Simulation summary

Zr diffusion along the Σ9 (221)[1-10] symmetric tilt grain boundary in fcc Cu by RPBE (remark: the same calculation in r2SCAN missed its lab check; may depend on the cell's width) => activation energy for diffusion along [11-4] (including any defect formation energy) 1.57 eV, minimum activation energy over directions, referenced to bulk diffusion -0.55 eV, Qgb,min − Q_bulk + E_seg -1.27 eV
rhombohedral BaTiO3 (space group R3m), Sn on Ba's site by DD-RSH-CAM => E(+2/0) - E_VBM 2.44 eV, E_CBM - E(+2/0) 2.75 eV
a-In–Ga–Zn–O with cation ratio In:Ga:Zn = 1:3:2, O atom (bonded to 1 In and 2 Ga; 2.72 Å from the defect) at an O vacancy holding two H (charge 0; as two H on metals; the missing O was bonded to 2 Ga and 2 Zn; nearest metals Zn at 1.9 Å, Ga at 2.0 Å, Ga at 2.1 Å, Zn at 2.4 Å and Zn at 3.4 Å) by r2SCAN (remark: not checked against measurements; a learned potential made the glass; with the core hole its sign may differ) => initial-state chemical shift of the O 1s binding energy from its mean in the defect-free film 0.13 eV, initial-state O 1s core-level binding energy shift relative to the same atom in the defect-free structure 0.01 eV
reaction SiCl3OCH(CH2N(CH3)2)(CH3)* ⟶ SiCl2OCH(CH2N(CH3)2)(CH3)* + Cl* on a NiSi(010) slab terminated by Ni and Si (cell axes ordered b < a < c) by harmonic transition-state theory on optB88-vdW//rev-vdW-DF2 (remark: the same calculation in rev-vdW-DF2 missed its lab check on barriers; the surface itself rearranges; it probably has a faster way to split; DFT didn't follow the whole path) => decadic logarithm of the forward rate coefficient in s⁻¹ at 200 °C 4.6, decadic logarithm of the forward rate coefficient in s⁻¹ at 300 °C 6.0, decadic logarithm of the forward rate coefficient in s⁻¹ at 400 °C 6.9, log10 of the backward rate constant in site⁻¹ s⁻¹ at 300 °C and unit coverages -4.7, log10 γ at 300 °C, γ = reaction probability per gas-surface collision -0.7
amorphous In-Ga-Zn oxide (In:Ga:Zn = 2:3:1), O atom (bonded to 3 In; 2.86 Å from the defect) at an O vacancy holding one H (charge +1; as H on metal; the missing O was bonded to 2 In, 1 Ga and 1 Zn; nearest metals Ga at 2.1 Å, In at 2.2 Å, Zn at 2.3 Å, In at 2.9 Å and Ga at 3.5 Å) by LAK on r²SCAN geometries (remark: such values missed their lab check; a learned potential made the glass) => ¹⁷O quadrupole coupling C_Q (eQV_zz/h) 4.61 MHz
4H-SiC (P63mc) with Be on 2.78% of the C sites (1.3×10²¹ cm⁻³), periodic array of neutral dopants, site beside 4 Si (quasi-cubic), at the undoped r2SCAN lattice, site symmetry 3m, no spin-orbit coupling by LAK on r²SCAN geometries (remark: not checked against measurements; another form is close in energy, and other methods may prefer it; the valence band edge is ill-defined) => energy shift on doping of the lowest component of the split valence band maximum in the majority-spin channel -0.175 eV, majority-spin VB edge spectral weight in the lowest split component 67 %, ΔE_VBM (doped − undoped, 2nd-lowest sublevel, maj. spin) 0.835 eV, majority-spin spectral weight of the second-lowest level of the split valence band edge 28 %
HfSiO4 (space group I41/amd), Mn on Hf's site, charge -1, spin 2, about C2v symmetry, nucleus: Mn with 6 O at 1.97 to 2.22 Å, part of the defect and with the most spin by HSE06 (remark: transition-metal guests' couplings missed their lab check; the orbital term is left out, and may be large) => ⁵⁵Mn isotropic hyperfine coupling constant -155 MHz, axial hyperfine constant b(⁵⁵Mn) (A∥ = A_iso + 2b) -31.3 MHz
pristine Si(001)(2×1), band of the Ge-H stretch of GeH bonded to three Si (one mode per cell) at the reacting site after the step H2O(g) → OH* + H* (at the two atoms of one dimer (bare Si and bare Ge)), cell area 2.4 nm² by r²SCAN+rVV10 (remark: the product may have lower forms) => mean bond length ⟨r⟩ of the stretching bonds 1.537 angstrom, Cartesian harmonic force constant k coupling the two atoms along their bond 15.2 eV/Å²